{"formula": "wurtzite AlN", "sg": "P63mc", "case": "Ge on Al's site next to a vacancy of N, charge -3, spin 1/2, about Cs symmetry, nucleus: Al with 3 N at 1.91 to 1.92 Å and 1 Ge at 2.37 Å, 2.37 Å from the atom with the most spin", "xc": "PBEsol on HSE06 geometries", "remark": "the isotropic part lacks core polarization", "a_iso(²⁷Al) [MHz]": -12.2, "axial part b of the aluminum-27 hyperfine interaction (A∥ = A_iso + 2b) [MHz]": 1.20}